DFT results

Ba4AlFeNb2O12 (space group Amm2, no. 38) | PET-OMat-S (machine-learned potential) (remark: doubtful) | S-wave velocity of the polycrystalline material 3.761 km/s | elastic-constant Debye temperature T_D 519.1 K
TiV3O8 (space group C2/m) | r²SCAN+rVV10 (remark: doubtful: it includes the strain energy of another functional's geometry) | E_form -2.83 eV/atom